Simulation summary

Crystal & Space group & experiment & Method & Remark & Theoretical bandgap energy [eV] \\
\hline
LaScOSe2 & C2/m & - & HSE06 & - & 1.10 \\
NiB$_4$ & Pnnm, no. 58 & - & r2SCAN & - & 0.00 \\
Sr$_5$SnBr$_6$ & C2/m, no. 12 & - & HSE06 & - & 0.65 \\
TiGeO$_4$ & I4$_1$md, no. 109 & - & HSE06 & - & 3.16 \\
Cs$_2$NaAlF$_6$ & P-6m2, no. 187 & - & HSE06 & - & 7.32 \\
Li2CuO2 & C2/m & - & r2SCAN & - & 1.10 \\
LiCoGe & P4/nmm, no. 129 & - & PBE & - & 0.00 \\
Ho$_2$MgO$_4$ & Fd-3m, no. 227 & - & HSE06 & 4f levels left out & 5.48 \\
antifluorite Mg$_2$Si & - & band gap 0.77 eV (cubic) & r2SCAN & - & 0.44 \\
Zn2SiS4 & Pmc21 & - & r2SCANh & - & 4.24 \\
LiMnO$_2$ & P1, no. 1 & - & r2SCAN & - & 0.57 \\
ReTcTe$_4$ & P-1, no. 2 & - & HSE06 & - & 0.63 \\
CeNiC$_2$ & Amm2, no. 38 & - & PBE & - & 0.00 \\
MgB$_2$C$_2$ & Pnnm, no. 58 & - & HSE06 & - & 2.25 \\
CsBe2GeAs3 & Ama2 & - & HSE06 & - & 0.18 \\
Li2BaSrN2 & P-4m2, #115 & - & r2SCAN & - & 0.23 \\